According to r2SCAN meta-GGA, the (111) surface of CaF2 (Fm-3m) (18.8 Å film) has an IP of 8.5 eV. Measurements on CaF2 (Fm-3m) find an ionisation energy of 11.96 eV (printed as work function, Fermi energy plus half the gap). At the DFT (PBE) level, ordered Na2Se0.5S0.5 (P4/mmm) (remark: doubtful: the cell isn't fully relaxed) shows an average volume per atom of 26 Å3/atom. According to DFT (PBE), the (11-20) LaLuO3 surface (P3m1) (5.6 Å film) has an E_vac − E_CBM of 1.5 eV. At the HSE03 level, the (0001) trigonal Te surface (P3121) (8.0 Å film) shows a computed energy gap of 0.0 eV. Measurements on bulk Te (P3121) find a band gap of 0.33 eV (298 K). According to DFT-LDA, a neutral Si vacancy in diamond cubic Si (Fd-3m) (32-atom cell, from the pure elements) (remark: doubtful: it includes the strain energy of another functional's geometry) has an E_f of 3.9 eV. When Si (Fd-3m) is measured, the vacancy formation energy is 3.95 eV (single crystal, from unified metal diffusion and crystal growth defect data). At the PET-OMAD-S (machine-learned potential) level, ordered Zn0.75Cd0.25P2 (C222) shows an isotropic shear modulus μ (Hill approximation) of 33.01 GPa, a VRH-averaged elastic modulus E of 83.16 GPa, a highest Γ-point phonon frequency of the simulation cell of 458.8 cm^-1, an E_mix (ref. CdP2 and ZnP2, both I4122) of 4.385 meV/atom, a Hill-averaged Poisson ratio of 0.260 and a longitudinal acoustic velocity (polycrystalline average) of 4.996 km s⁻¹. According to r2SCAN meta-GGA, WMoRu6 (P-6m2) has an electronic density of states near the Fermi level (within about 0.4 eV) of 0.969 states/eV per atom. At the DFT (PBE) level, Ga2AlAs3 (Imm2) shows a cell parameter a of 4.076 Å, a unit-cell parameter b of 12.21 Å, a lattice parameter c of 5.750 Å, a theoretical density of 4.539 g/cm³, an average nearest-neighbor distance ⟨dNN⟩ of 2.488 Å and a smallest interatomic separation of 2.483 Å. At the MACE-MPA-0 (machine-learned potential) level, TaPbS2 (P63/mmc) shows an E_f of -0.9 eV per atom. According to PET-OMat-S (machine-learned potential), the (100) surface of In3P2Sb (I-4m2) (4.3 Å film) has a surface energy per unit area of 0.4 J/m2. According to DFT (PBEsol), Fe replacing Al (FeAl) in rhombohedral perovskite LaAlO3 (1 in 8) has a cell parameter a of 5.358 Å, a lattice parameter c of 13.03 Å, an avg. dopant–NN distance (6 neighbors) of 1.912 Å and a ΔV/V (per-atom volumes) of 0.052 %. At the SCAN level, ordered GaSb0.25As0.75 (P-43m) shows an E_f of -0.3 eV per atom. At the r2SCAN meta-GGA level, a neutral vanadium-site vacancy (v_V) in TaNbVN3 (P3) (36-atom cell) shows an electronic density of states near the Fermi level (within about 0.4 eV) of 0.242 states/eV per atom. At the PBE0@PBE level, the (100) surface of GaAlWO6 (P-421m) (9.2 Å film) shows an IP of 9.2 eV. According to PBEsol+D3(BJ), Al2CS (R3m) (remark: doubtful: it includes the strain energy of another functional's geometry) has an E_f of -0.5 eV per atom. According to rVV10, the (11-20) ZnPbNP surface (P3m1) (7.5 Å film) (remark: doubtful: it includes the strain energy of another functional's geometry) has a surface energy per unit area of 0.7 J/m2. According to PET-OMat-S (machine-learned potential), Hf3ZrNb2C3N3 (Pm) has an isotropic shear modulus μ (Hill approximation) of 150.4 GPa, a VRH-averaged elastic modulus E of 375.2 GPa, a highest Γ-point phonon frequency of the simulation cell of 635.6 cm^-1 and an E_mix (ref. Hf4Nb2C3N3 and Zr4Nb2C3N3, both Pm) of -0.382 meV/atom. According to DFT-LDA, a slab model of the (111) surface of Al (about 12 Å thick, with Sb for the outermost Al) has a WF of 4.5 eV. At the PBE+D4 level, In replacing Hg (InHg) (site 1 of 2) in ordered Hg0.5Zn0.5S (P3m1) (1 in 8) shows a computed widest band gap in the vicinity of the Fermi level of 0.357 eV and a computed energy separation between the highest filled and lowest empty states of 0.000 eV. According to DFT (PBEsol), the (110) Ti2CN surface (P4/mmm) (4.2 Å film) has an average nearest-neighbor distance ⟨dNN⟩ of 2.060 Å, a vertical distance between the film's topmost and bottommost nuclei of 2.212 Å and a smallest interatomic separation of 2.026 Å. At the r2SCAN+D3(BJ) level, a sheet of beta-GaS (P63/mmc) (4 layers) shows an E_vac − E_CBM of 3.8 eV. At the DFT (PBEsol) level, the (100) surface of VTaO4 (I-4m2) (7.7 Å film) shows a WF of 4.4 eV. According to DFT (PBEsol), a neutral N-site vacancy (VN) in In2NP (P3m1) (36-atom cell, from the pure elements) has an E_f of 0.6 eV. At the DFT (PBE) level, Cl replacing Se (ClSe) in SnGe2SeTe2 (P3m1) (1 in 4) shows a substitution energy E_sub of 0.3 eV. At the DFT (PBE) level, BiSi2NbO8 (I-4m2) shows a hole effective mass (harmonic mean over directions) of 0.557 m_0. At the DFT (PBEsol) level, the (001) PtPdTe4 surface (P21/c) (13.3 Å film) shows a WF of 4.6 eV. According to PET-MAD-S 1.6 (machine-learned potential), ordered CuIn0.5Ga0.5Se2 (I-42m) has a bulk modulus K of 62 GPa. According to DFT (PBE), HfTaSe4 (P-3m1) has an electronic density of states near the Fermi level (within about 0.4 eV) of 0.345 states/eV per atom. At the DFT-LDA level, the (010) Ge2N2O surface (Cmc21) (11.6 Å film) shows an IP of 6.8 eV. At the DFT (PBE) level, a neutral O-site vacancy (VO) (3-fold site) in ordered Sn0.5Si0.5O2 (P-421m) (24-atom cell) shows a computed widest band gap in the vicinity of the Fermi level of 1.832 eV and a computed energy separation between the highest filled and lowest empty states of 1.832 eV. According to DFT (PBE), ordered Cs1.5K4.5InAs3 (Pm) has an E_mix (ref. Cs6InAs3 and K6InAs3, both P21/m) of 12.60 meV/atom. At the DFT (PBE) level, TaVB4 (Immm) shows an E_mix (ref. TaB2 and VB2, both P6/mmm) of 9.156 meV/atom, a Hill-averaged Poisson ratio of 0.195, a longitudinal acoustic velocity (polycrystalline average) of 8.167 km s⁻¹, a transverse elastic wave velocity in the polycrystal of 5.025 km s⁻¹ and an elastic Debye temperature θD of 804.9 K.